DFT results

- Mg6MnGa2, (10-10) film, about 14 Å thick (on the ordered crystal's own axes), with Sn for the outermost Ga: r²SCAN electronic density of states near the Fermi level (within about 0.2 eV) 0.508 states/eV per atom, spin polarization near EF -30.29 %, highest spin magnetic moment among all atomic sites 3.824 μ_B
- Ti7NbMo2Ni2 in I4mm: r2SCAN+rVV10 electronic density of states near the Fermi level (within about 0.4 eV) 1.228 states/eV per atom, ΔE_mix vs. P4/mmm Ti4MoNi and P4/mmm Nb4MoNi 6.046 meV per atom